Simulation summary

compound & theory & remark & adsorption energy relative to the free atom (negative = bound) [eV] \\
\hline
one Sn atom adsorbed on a monolayer of h-BN & DFT-PBEsol & the same calculation in r2SCAN+rVV10 missed its lab check on metal adatoms & -0.490 \\